Simulation summary

AcH2F6 (#12) was studied in DFT (r2SCAN), where its formation energy equals -2.71 eV/atom.
Within DFT (r2SCAN), Ho3Rh9Sn3Si2 (#189) is found to have a formation energy of -0.96 eV/atom.
Fe3(PO4)2(OH)3 (#60) was studied in r²SCAN+U, where its electrons per atom (filled shells, Fe 3d) equals 5.6, its band centre from the valence band top (filled shells, Fe 3d) equals -5.94 eV, its electrons per atom (filled shells, H 1s) equals 0.3, its band centre from the valence band top (filled shells, H 1s) equals -6.31 eV, its electrons per atom (filled shells, P 3p) equals 1.0 and its band centre from the valence band top (filled shells, P 3p) equals -5.47 eV.
C13H9ClN2O4 (#2) was studied in r²SCAN+rVV10, where its nearest neighbours (H–N) equals 1.03 Å, its nearest neighbours (C–H) equals 1.08 Å, its nearest neighbours (C–O) equals 1.21 Å, its nearest neighbours (C–N) equals 1.34 Å, its nearest neighbours (C–C) equals 1.37 Å and its nearest neighbours (C–Cl) equals 1.74 Å.
Li2Ce2Ge3 (#63) was studied in DFT (r2SCAN), where its mean interband ε2 from 800 to 2500 nm equals 18.
SrMg2S3 (#164) was studied in r²SCAN shifted to the HSE06 gap, where its onset of direct absorption at 1 per μm equals 3.99 eV, its theoretical onset above band gap equals 0.46 eV, its onset of direct absorption at 10 per μm equals 4.45 eV, its direct absorption at 589 nm equals 0.00 per μm and its efficiency of an ideal solar cell 0.5 μm thick by direct absorption equals 0.0 %.
YHfGe (#139) was studied in DFT (r2SCAN), where its volume equals 22.8 Å³/atom.
Sr7ZrN6 (#60) was studied in DFT (r2SCAN), where its hole mass (along b) equals 6.7 m_e, its hole mass (along a) equals 9.4 m_e and its hole mass (along c) equals 17 m_e.
Within DFT (r2SCAN), SrAgGa2Al (#119) is found to have a colour CIELAB (L*) of 78, a colour CIELAB (a*) of -4, a colour CIELAB (b*) of -4 and a colour CIELAB (C*) of 6.
Within DFT (r2SCAN), Ru2RhPt6 (C2/m) is found to have an absorption of a small sphere in water (400 to 700 nm) of 8.6 μm²/μm³ and an absorption of a small sphere in water (700 to 1350 nm) of 1.4 μm²/μm³.
Within hybrid DFT (HSE06), Tl3BiPa2O9 (P-3m1) is found to have a theoretical band gap of 2.11 eV.
TmMgSn (#139) was studied in DFT (r2SCAN), where its states at Fermi level with spin-orbit coupling equals 0.30 per eV per atom.